Simulation summary

[r²SCAN] C4H7BrINS2 (Cc): r2SCAN band gap without spin-orbit coupling = 2.66 eV
[r²SCAN] AgKSe (P4/nmm): r2SCAN band gap without spin-orbit coupling = 0.97 eV
[r²SCAN] CsH3 (Cmcm): r2SCAN band gap without spin-orbit coupling = 3.36 eV
[r²SCAN] Be3Na4O5 (C2/c): r2SCAN band gap without spin-orbit coupling = 4.03 eV
[r²SCAN] Bi2O9S2 (P-1): r2SCAN band gap without spin-orbit coupling = 4.37 eV
[r²SCAN] YBa3B9O18 (P6_3/m): r2SCAN band gap without spin-orbit coupling = 5.99 eV
[r²SCAN] AgYBaTe2Se (C2/m): r2SCAN band gap without spin-orbit coupling = 1.02 eV
[r²SCAN] Na2ZnCl4 (Pnma): r2SCAN band gap without spin-orbit coupling = 5.35 eV
[r²SCAN] Ni2SrS4 (P2_1/m): r2SCAN band gap without spin-orbit coupling = 0.68 eV
[r²SCAN] ThAgCsS3 (Cmcm): r2SCAN band gap without spin-orbit coupling = 2.83 eV
[r²SCAN] C12H11N3O3 (P-1): r2SCAN band gap without spin-orbit coupling = 2.18 eV
[r²SCAN] C12H17KO (P2_1): r2SCAN band gap without spin-orbit coupling = 3.18 eV
[r²SCAN] RuAcNaH6 (P3m1): r2SCAN band gap without spin-orbit coupling = 1.60 eV
[r²SCAN] SnBeAsP (I2_12_12_1): r2SCAN band gap without spin-orbit coupling = 0.99 eV
[r²SCAN] Pb3O2I2 (Pnma): r2SCAN band gap without spin-orbit coupling = 2.51 eV
[r²SCAN] HfSr2Te4 (Pbam): r2SCAN band gap without spin-orbit coupling = 0.68 eV
[r²SCAN] monoclinic potassium yttrium tungstate: r2SCAN band gap without spin-orbit coupling = 4.11 eV [experiment: band gap = 4.3 eV (single crystal)]
[r²SCAN] RbLaMgSe3 (Cmcm): r2SCAN band gap without spin-orbit coupling = 2.95 eV
[r²SCAN] magnesium ditelluride (MgTe2) (Pnnm): r2SCAN band gap without spin-orbit coupling = 1.02 eV
[r²SCAN] C18H15ClN2 (P-1): r2SCAN band gap without spin-orbit coupling = 2.48 eV
[r²SCAN] CH3ON5 (Cc): r2SCAN band gap without spin-orbit coupling = 3.46 eV
[r²SCAN] BaSiS3 (C2/c): r2SCAN band gap without spin-orbit coupling = 3.18 eV
[r²SCAN] HfSr4N4 (P-1): r2SCAN band gap without spin-orbit coupling = 1.25 eV
[r²SCAN] RbNa2NpO5 (Immm): r2SCAN band gap without spin-orbit coupling = 1.32 eV